180° domain wall on the (10-10) plane in wurtzite Al0.833Sc0.167N, zigzag IDB* wall, 1 random configuration, cell size 216 sites
functional: r2SCAN+rVV10
remark: not checked against measurements
domain wall energy: 208 mJ/m²
mean barrier for sideways motion of the flat domain wall by one step: 466 mJ/m²

non-crystalline Al2O3 carrying 7.2 fluorine atoms per nm² of surface, surface Al atom (bonded to F and 3 O, and to 2 F of the adsorbate; 3.4 Å below the adsorbate-free surface's top heavy atom) beside intact adsorbed SiF4, adsorbed at an areal density of 0.90/nm²
functional: r2SCAN ΔSCF on r2SCAN+rVV10 geometries
remark: its lab check passed, but had no case like this; one small patch, and a learned potential made the glass; the surface is metastable, as it has a lower form; its calibration, in a metal, may not carry over; at best metastable, as a reacted form is lower; a bond of the surface opens
EB(Al 2p3/2) (adsorbate-free surface E_vac = 0, calibrated to one experimental line): 81.82 eV

diamond cubic Si in Fd-3m, N on Si's site next to interstitial F, in its lowest form at each charge
functional: DFT-HSE06
relaxation volume of the defect with charge 0: -9.7 Å³
lower bound over defect orientations of the formation energy change per unit tensile biaxial strain in the (001) plane, defect charge 0: 61 meV/%
largest (most positive or least negative) strain derivative of the formation energy among defect orientations, (001) biaxial tension, q = 0: 102 meV/%
strain derivative of the defect formation energy for uniaxial stress along [110] (tensile strain positive), charge state 0, minimum over defect orientations: -86 meV/%
strain derivative of the defect formation energy for uniaxial stress along [110] (tensile strain positive), charge state 0, maximum over defect orientations: 143 meV/%

perovskite SrTiO3 with 3 Sn for Ti in 8 formula units, one quasi-random cell, stress-free, space group P1, pseudocubic axes a ≤ b ≤ c
functional: PBEsol on r2SCAN+rVV10 geometries
remark: not checked against measurements
mean Z*aa(Ti): 6.65 e
⟨Z*bb⟩ of Ti: 6.66 e
Born effective charge along c averaged over all Ti ions: 6.10 e
mean Z*aa(O): -2.79 e
⟨Z*bb⟩ of O: -2.79 e
Born effective charge along c averaged over all O ions: -2.78 e